[LDA] ordered In₀.₅Ga₀.₅N(11-20) [P3m1, no. 156], 5.0 Å film: E_vac − E_CBM = 4.96 eV
[HSE06] tin(IV) selenide (SnSe₂), two-dimensional crystal: E_vac − E_CBM = 5.00 eV
[PBE+D3(BJ)] lanthanum oxyselenide (La₂O₂Se) [P-3m1, no. 164], (11-20) surface, 8.1 Å film: E_vac − E_CBM = 1.85 eV
[HSE06@PBE] Rb₃BrI₂(110) [P4/mmm, no. 123], 9.1 Å film: E_vac − E_CBM = 1.46 eV
[HSE06] Ge₃H, two-dimensional crystal, with Br for the outermost H: E_vac − E_CBM = 4.90 eV
[HSE06@PBE] wurtzite aluminium phosphide(10-10) [P6₃mc, no. 186], 13.4 Å film: E_vac − E_CBM = 3.67 eV
[HSE06@PBE] In3AlP4 [P3m1], (11-20) surface, 4.1 Å film: E_vac − E_CBM = 3.39 eV
[HSE06@PBE] ordered Ge₀.₇₅Si₀.₂₅(10-10) [P6₃mc, no. 186], 13.6 Å film, hydrogen-capped: E_vac − E_CBM = 3.36 eV